compound  space group  method  remark  result
Pd2Ag3Zn  P4/mmm, no. 123  phonons alone in PBEsol, at 300 K  -  electron mean free path at 300 K 48.1 nm
Ca4FeO5  C2/m  PBEsol+U  without LO-TO splitting  highest Γ-point phonon frequency 447 cm^-1